Calculated properties

Compound, Space group, Case, Method, Remark, Result
0°-aligned MgCl2-on-PtS2 heterobilayer shifting laterally from AbC AbC to AbC BcA registry, -, "atomic planes listed from the bottom, A/B/C for anions, layers strained to share one in-plane unit cell", DFT (LDA), not checked against measurements, "unit-cell parameter 3.532 Å; change in the electrostatic potential offset (upper vacuum plateau minus lower) -109.9 mV; switchable 2D polarisation (half the magnitude of the change in vertical dipole per unit area) 0.487 pC/m; barrier for layer sliding away from the AbC AbC registry 12.35 meV per unit cell; sliding barrier normalized by interface area, out of AbC AbC stacking 1.144 meV Å⁻²; interlayer sliding barrier out of the AbC BcA stacking 11.94 meV per unit cell"
Al(C2H5)Cp adsorbed on Al-terminated NiAl(100), -, -, RPBE//rev-vdW-DF2, "the same calculation in rev-vdW-DF2 missed its lab check; an adsorbate's ring lies on the surface, and has nearly left its metal", "formation energy, ΔE_form, using solid Al, CH4 gas and H2 gas as references 7.12 eV"
"SiF3–OSi(OH)F2 + H2O (aqueous Si–O cleavage assisted by H3PO4, SiO2 cluster model)", -, "1 M etchant plus 3 more explicit water molecules, associative channel, second alternative to the lowest channel identified", LC-ωPBE-D3(BJ)/SMD//B3LYP-D4, "this method missed its lab check; rough, as a constrained structure stands in for a saddle", largest free energy barrier at 25 °C measured from the reactants or any preceding minimum 51.0 kJ/mol
amorphous Ga-Zn oxide (Ga:Zn = 2:1), -, "Zn atom (bonded to 4 O at 1.93 to 2.05 Å), defect-free, quenched sample 6", DFT-r2SCAN, such values missed their lab check; a learned potential made the glass, ⁶⁷Zn quadrupole coupling C_Q (eQV_zz/h) 31.9 MHz; EFG asymmetry parameter η 0.20
zinc blende GaAs, F-43m, "S substitutional on As paired with a Ga vacancy (S_As–V_Ga), charge -1, spin 1/2, about Cs symmetry, nucleus: Ga with 4 As at 2.44 to 2.47 Å, 2.44 Å from the atom with the most spin, mean of 2 alike", r2SCAN on HSE06 geometries, the isotropic part lacks core polarization; in a test radical the isotropic part was over 25% off the all-electron value, Fermi contact term for ⁶⁹Ga -25.2 MHz; ⁶⁹Ga anisotropic hyperfine parameter b (A∥ = a + 2b) 1.68 MHz
wurtzite AlN, P63mc, "Si on Al's site next to Zr on Al's site, charge +1, spin 1/2, about C1 symmetry, nucleus: Si with 4 N at 1.73 to 1.79 Å, part of the defect, 3.25 Å from the atom with the most spin", DFT-HSE06, the isotropic part lacks core polarization, smallest-magnitude principal value of the ²⁹Si hyperfine tensor -32.3 MHz; ²⁹Si principal hyperfine coupling constant (intermediate in magnitude) -32.9 MHz; silicon-29 hyperfine interaction along the principal axis of strongest coupling -38.3 MHz
(001)-oriented CuCl2 surface, -, "top Cu atom (originally bonded to 4 Cl) carrying 2 acnac (the surface has 2 Cl fewer; acnac = 4-iminopent-2-en-2-olate), lateral cell area of 1.67 nm²", r2SCAN+rVV10, "a lower magnetic state may exist; a state is an ion pair, not a neutral adsorbed molecule; a state may be metastable; an electron also moves, which the equation doesn't show; its electronic state is in doubt", Cu Bader charge 1.26 e; total Bader charge on the ligands -0.38 e; outward displacement of the Cu atom 4.10 Å; number of remaining Cu–surface bonds 0
OH* → H* + O* on Rh(100), -, -, optB88-vdW//rev-vdW-DF2, not checked against measurements, ΔE of reaction with adsorbates at infinite separation 0.06 eV
rock salt MgO, -, "Tc substitutional on Mg (Tc_Mg), charge +3, spin 1, about D4h symmetry, nucleus: O with 6 Mg at 2.08 to 2.14 Å, 3.6 Å from the atom with the most spin, mean of 8 alike", DFT-HSE06, -, oxygen-17 hyperfine interaction tensor eigenvalue closest to zero 0.17 MHz; ¹⁷O A-tensor eigenvalue of intermediate magnitude -0.24 MHz; largest-magnitude principal value of the ¹⁷O hyperfine tensor -0.64 MHz; core contribution to the ¹⁷O Fermi contact term -0.01 MHz
"hydroxylated α-cristobalite SiO2(101) (single silanols, 4.9 OH/nm²)", -, "band of the antisymmetric C-H stretch of CH3 bonded to Si (6 modes per cell) at the reacting site before the step O-SiMe3* + MoO2Cl2 → O-MoO2Cl* + SiMe3Cl (earlier: SiMe3(NMe2) binds at O-H and loses NMe2 as HNMe2), lateral cell size 1.6 nm²", r2SCAN+rVV10, not checked against measurements, infrared intensity per cell for polarization perpendicular to the surface 17 km/mol
single Y adatom supported on a WSe2 monolayer sheet, -, -, HSE06//r2SCAN+rVV10, the same calculation in r2SCAN+rVV10 missed its lab check on barriers, minimum activation energy for surface diffusion by hopping 0.534 eV
"hydroxylated monoclinic HfO2(-111), 2.3 terminal and 2.3 bridging OH groups per square nanometre", -, "recoil ejection of Hf from the surface, PKA: Hf with 6 Hf–O bonds to the surface, depth from topmost atom: 2.28 Å, E_PKA = 22.24 eV, direction: outward normal, cell: 1.31 nm², temperature: 0 K, one trajectory", r2SCAN molecular dynamics, "may be off, as the trajectory didn't conserve energy well", ΔE_pot at 109.3 fs 13.18 eV; ΔE_pot at 136.3 fs 14.31 eV; ΔE_pot at 167.8 fs 15.44 eV; ΔE_pot at 200.17 fs 15.66 eV; ΔE_pot at 234.15 fs 15.91 eV; ΔE_pot at 273.15 fs 15.88 eV
anatase TiO2, -, "Co substitutional on Ti (Co_Ti), N↑ − N↓ equivalent to 3 μB at q = 0 and 4 μB at q = -1, higher-lying local minimum at q = 0", HISS, "the same atoms are lower as another defect; the carrier changes its orbital on the way; such barriers missed their lab check, and real ones can be far lower", "height of the crossing point above the initial-state minimum in the configuration coordinate diagram, electron capture at q = 0 1.00 eV; Marcus-theory energy barrier to electron capture, initial charge 0 1.30 eV"
4H-SiC, -, "Sc substitutional on Si paired with a Si vacancy (Sc_Si–V_Si), kk configuration on Si sites, total magnetic moment 2 μ_B for q = -1 and 3 μ_B for q = -2, metastable configuration for q = -2", DFT-r2SCAN, the same atoms are lower as another defect; the spin is unsure; a lower electronic state was found; the pair isn't bound at some charges; one vibration describes it poorly; such values missed their lab check, "S (q = -1, from the q = -2 geometry) 13; accepting-mode phonon energy ħΩ for charge state -1, along the -1/-2 configuration coordinate 20 meV; S (q = -2, from the q = -1 geometry) 45; accepting-mode phonon energy ħΩ for charge state -2, along the -1/-2 configuration coordinate 38 meV"
the aqueous oxidation of the Si-Si bond of SiF3-Si(GeH3)3 (a cluster model of SiGe) by HO2⁻, -, "3 further explicit waters, etchant at 1 mol/L, a second alternative to the lowest path found, multistep oxidation", PBE0-D3(BJ)/SMD//B3LYP-D4, "this method missed its lab check; rough, as a constrained structure stands in for a saddle", largest free energy barrier at 25 °C measured from the reactants or any preceding minimum 70.7 kJ/mol
monoclinic Ga2O3, -, "Pd substitutional on Ga (Pd_Ga), at the Ga site with 6 O neighbors (average distance 2.00 Å), spin moment 1 μB in the 0 charge state and 2 μB in the -1 charge state", DFT-HSE06, "such barriers missed their lab check, and real ones can be far lower", "height of the crossing point above the initial-state minimum in the configuration coordinate diagram, electron capture at q = 0 0.01 eV; Marcus-theory energy barrier to electron capture, initial charge 0 0.01 eV"
non-crystalline In–Ga–Zn oxide with [In]:[Ga]:[Zn] = 2:3:1, -, "Ga atom (with a share of the trapped electrons; neighbours O at 1.87, 1.87 and 1.88 Å; nearest metal In at 2.66 Å; 1.64 Å from the defect) at an O vacancy (charge 0; the missing O was bonded to 2 In and 2 Ga; nearest metals Ga at 1.6 Å, In at 1.8 Å, In at 2.5 Å, Ga at 2.8 Å and Zn at 2.9 Å)", DFT-r2SCAN, a learned potential made the glass, increase in s-electron count within the atomic sphere relative to the same atom without the defect 0.14
"aqueous SiF3-CH2SiH3 + NH2O⁻ reaction (Si-C bond broken, SiC or SiCO cluster model)", -, "associative pathway, 3 additional explicit waters, etchant concentration 1 mol/L", ωB97M-V/C-PCM//B3LYP-D4, "this method missed its lab check; no saddle was found, so a constrained structure stands in for it", "G_rel of the 1st TS (Si–O formation with 2-fold H transfer, 25 °C, separated reactants as reference) 40.7 kJ/mol"
rhombohedral LaAlO3, -, "Ni substitutional on Al (Ni_Al), total magnetic moment 1 μB for q = 0 and 2 μB for q = -1", DFT-r2SCAN, "such barriers missed their lab check, and real ones can be far lower", "height of the crossing point above the initial-state minimum in the configuration coordinate diagram, electron capture at q = 0 0.79 eV; Marcus-theory energy barrier to electron capture, initial charge 0 1.02 eV; Marcus barrier for hole capture in charge state -1 0.01 eV"
zinc-blende CdTe, F-43m, "In on Cd's site, with the pure elements as reservoirs", r2SCAN+rVV10 with HSE06 band edges, not checked against measurements, defect formation enthalpy with the Fermi energy at midgap 0.11 eV; favoured charge state with the Fermi energy at the middle of the band gap 1 e
bare CoO(100), -, "reaction Co* + 2 H(Me2amd)(g) → Co vacancy holding 2 H + Co(Me2amd)2(g) (Me2amd = N,N'-dimethylacetamidinate) at a top Co atom (originally bonded to 5 O), 1.42 nm² cell", RPBE//r2SCAN+rVV10, r2SCAN+rVV10 missed its lab check on which materials etch; a structure isn't fully relaxed; another spin state is close in energy, overall reaction energy per removed atom 0.01 eV
F⁻-induced Si–N bond scission in SiF3-NHSiH3 (a cluster representing silicon nitride) in water, -, "associative pathway, 6 additional explicit waters, etchant concentration 1 mol/L", ωB97M-V/SMD//B3LYP-D4, this method missed its lab check, "electronic energy of the third intermediate (an adduct) with respect to the isolated reactants -80.4 kJ/mol; ΔE_TS4 for 2-fold H transfer vs. separated reactants -76.4 kJ/mol; E_rel of intermediate 4 (adduct, electronic energy, zero at isolated reactants) -136.8 kJ/mol; electronic energy ΔE of transition state 5 (Si–N scission) with respect to the free reactants -102.8 kJ/mol; electronic energy of the post-reaction complex with respect to the separated reactants -113.5 kJ/mol"
gaseous AsMe2(SiMe3), -, name: dimethyl(trimethylsilyl)arsine, ωB97X-D3(BJ), -, zero-point energy 5.091 eV
first activated complex in the rupture of the Si–N bond of Si(NH2)2(OH)–NHSiH3 (a cluster mimicking silicon nitride) by OH⁻ in aqueous medium, -, "6 further explicit waters, etchant at 1 mol/L, associative path; at this point: Si-O forms and H transfer", ωB97M-V/SMD//B3LYP-D4, -, Si–N(leaving group) Wiberg bond index 0.75; IAO charge on the central Si atom 1.76 e; IAO charge on the leaving N -1.18 e; Wiberg bond index of the forming Si–O bond 0.21
the gas-phase protolysis Cu(P(CH3)3)Cp + HI → Cu(P(CH3)3)I + CpH, -, -, r2SCAN-D4//ωB97X-D3(BJ), the same calculation in ωB97M-V missed its lab check on activation energies, H(TS) − H(separated reactants) at 298 K on the singlet (S = 0) surface -0.4 kJ/mol
bare monoclinic ZrO2(001), -, "etch step *OH + *OH → *O + H2O(g) (H2O forming from OH and a neighbouring OH; once the site has reacted with 2 HCl), 1.07 nm² cell", rev-vdW-DF2//r2SCAN+rVV10, "not checked against measurements; the initial surface may have a lower form; the product is barely a minimum; the surface is metastable, as it has a lower form", backward barrier from the surface-bound products 0.01 eV
hydrogen-terminated silicon (111) with one Si-H bond per top-layer atom, -, "etch step (*Si)3Si(OCH3) + H2O(g) → (*Si)2Si(OCH3)(OH) + *SiH (H2O breaking the Si-Si back bond), periodic slab with a lateral area of 1.15 nm²", HSE06-D3(BJ)//r2SCAN+rVV10, "its k-points omit Γ, so the gap may be too wide", "calculated Eg of the thin slab before reaction, surface states included 1.84 eV; energy of the highest occupied state of the initial slab, referenced to vacuum -5.12 eV; slab LUMO energy vs. vacuum before the reaction step -3.28 eV; calculated transition-state bandgap of the thin slab with surface states 1.65 eV; calculated band gap of the thin slab with adsorbed products, including surface states 1.91 eV"
SiHCl3* → SiHCl2* + Cl* step on NbSi2(10-12) with Si termination and 9.1 Cl per nm² preadsorbed, -, simulation cell of 1.53 nm² in the surface plane, optB88-vdW//rev-vdW-DF2, "the same calculation in rev-vdW-DF2 missed its lab check on clean surfaces' barriers; the layer has a lower arrangement that the search missed; the surface itself rearranges; counts from the reactant's rearranged layer; the top may be too high, as its layer is in a higher form than the reactant's; the search may have missed a lower arrangement of the layer; may include a further rebuilding of the surface; the clean surface's value is doubtful; it binds differently on the clean surface", "TS energy shift, covered minus clean surface, gas-referenced 2.09 eV"
rutile GeO2, -, "Fe substitutional on Ge (Fe_Ge), q = 0, S = 1, near-D2h (mmm) point group", DFT-HSE06, -, net unpaired spin on all iron atoms combined 1.94 electrons; net unpaired spin on all germanium atoms combined 0.00 electrons; net unpaired spin on all oxygen atoms combined 0.06 electrons
the transition state of the gas-phase abstraction Cu(dmap)2 + OH → Cu(CH3N(CH2)CH2CH(CH3)O)(dmap) + H2O, -, singlet path; dmap: 1-dimethylamino-2-propoxide, ωB97X-D3(BJ), spin-contaminated, length of the breaking C–H bond 1.23 Å; Mayer bond order for the C-H bond being cleaved 0.66; length of the forming O–H bond 1.31 Å; forming-bond O-H Mayer BO 0.38
Al3 As4 In1, P-43m, "Na substitutional on In (Na_In), alloy with ordered site occupancies", DD-RSH-CAM, a further charge may be stable, most positive stable charge state 0.00 e; lower limit of the stable charge states -2 e
α-Al2O3, -, "Nb substitutional on Al (Nb_Al), total magnetic moment 0 μB for q = +2 and 1 μB for q = +1", r2SCAN + one-dimensional multiphonon theory with HSE06 coupling, "such values missed their lab check badly, and real capture can be far faster", "direct non-radiative multiphonon capture cross-section for holes at 300 K, defect initially in charge state +1 2.7e-23 cm²"